Simulation summary

| crystal | space group | theory | result |
|---|---|---|---|
| IrPtCu2 | R-3m | r²SCAN+SOC | orbital moments (spins along c, Ir) 0.009 μB; orbital moments (spins along c, Pt) 0.008 μB; orbital moments (spins along a, Ir) 0.109 μB |
| Pt9NiFe2 | P4/mmm | r²SCAN+SOC | orbital moments (spins along c, Fe) 0.085 μB; orbital moments (spins along c, Ni) 0.053 μB; orbital moments (spins along a, Fe) 0.075 μB; orbital moments (spins along a, Ni) 0.021 μB |
| TiCoIrGa | F-43m | r²SCAN+SOC | orbital moments (spins along c, Co) 0.030 μB; orbital moments (spins along c, Ir) 0.021 μB; orbital moments (spins along a, Co) 0.031 μB; orbital moments (spins along a, Ir) 0.009 μB |
| Pd9V2Ti | P4/mmm | r²SCAN+SOC | orbital moments (spins along c, V) -0.004 μB; orbital moments (spins along a, V) 0.000 μB |
| Mn2BiSe4 | Cmcm | r²SCAN+SOC | orbital moments (spins along c, Bi) -0.016 μB; orbital moments (spins along c, Mn) 0.016 μB; orbital moments (spins along a, Bi) -0.029 μB; orbital moments (spins along a, Mn) 0.019 μB |
| Co6Nb5Ta2 | R-3m | r²SCAN+SOC | orbital moments (spins along [1 0.50 −0.02], Co) 0.063 μB |
| Ga4MnY | Pmma | r²SCAN+SOC | orbital moments (spins along c, Y) -0.004 μB; orbital moments (spins along c, Mn) 0.024 μB; orbital moments (spins along b, Y) -0.001 μB; orbital moments (spins along b, Mn) 0.015 μB |
| AlB2-type CrB2 | P6/mmm | r²SCAN+SOC | orbital moments (spins along [120], Cr) -0.018 μB; orbital moments (spins along a, Cr) -0.014 μB |
| AuMn2 | I4/mmm | r²SCAN+SOC | orbital moments (spins along c, Mn) 0.007 μB; orbital moments (spins along a, Mn) -0.004 μB |
| Fe2YBC | Cmcm | r²SCAN+SOC | orbital moments (spins along b, B) -0.005 μB; orbital moments (spins along a, Fe) 0.030 μB |
| Pt5Pd2Ni5 | C2/m | r²SCAN+SOC | orbital moments (spins along [0.73 0 1], Pd) 0.004 μB; orbital moments (spins along b, Pd) 0.004 μB |
| CuNi2Mn | I-4m2 | r²SCAN+SOC | orbital moments (spins along c, Mn) 0.017 μB; orbital moments (spins along a, Mn) 0.016 μB |
| Au2Pd5Fe | I4/mmm | r²SCAN+SOC | orbital moments (spins along c, Fe) 0.046 μB; orbital moments (spins along a, Fe) 0.079 μB |
| CuNiFe | P4/nmm | r²SCAN+SOC | orbital moments (spins along c, Fe) 0.053 μB; orbital moments (spins along c, Cu) 0.002 μB; orbital moments (spins along a, Fe) 0.052 μB; orbital moments (spins along a, Cu) 0.000 μB |
| MgFePt6 | P4/mmm | r²SCAN+SOC | orbital moments (spins along c, Fe) 0.058 μB; orbital moments (spins along a, Fe) 0.048 μB |
| TcCaCl6 | C2/m | r²SCAN+SOC | orbital moments (spins along [1 0 0.71], Tc) -0.019 μB; orbital moments (spins along b, Tc) -0.019 μB |
| MnAg2AsS4 | I-4 | r²SCAN+SOC | orbital moments (spins along c, Mn) 0.006 μB; orbital moments (spins along a, Mn) 0.005 μB |
| CoRh6Pt5 | Immm | r²SCAN+SOC | orbital moments (spins along b, Co) 0.041 μB; orbital moments (spins along c, Co) 0.057 μB |
| IrCo | Pmmn | r²SCAN+SOC | orbital moments (spins along c, Ir) 0.008 μB; orbital moments (spins along b, Co) 0.095 μB; orbital moments (spins along b, Ir) 0.045 μB |
| PdCrTi2 | P4/mmm | r²SCAN+SOC | orbital moments (spins along a, Cr) -0.003 μB |
| Al3IrTi2 | P6_3/mmc | r²SCAN+SOC | orbital moments (spins along c, Ti) -0.022 μB; orbital moments (spins along c, Ir) -0.011 μB; orbital moments (spins along a, Ir) 0.014 μB |
| MnNbGe | P4/nmm | r²SCAN+SOC | orbital moments (spins along c, Nb) -0.003 μB; orbital moments (spins along c, Mn) 0.017 μB; orbital moments (spins along a, Nb) -0.011 μB; orbital moments (spins along a, Mn) 0.029 μB |
| Ir5Co4 | I4/mmm | r²SCAN+SOC | orbital moments (spins along c, Co) 0.071 μB |
| MnK2S2 | Ibam | r²SCAN+SOC | orbital moments (spins along b, Mn) 0.006 μB; orbital moments (spins along a, Mn) 0.006 μB |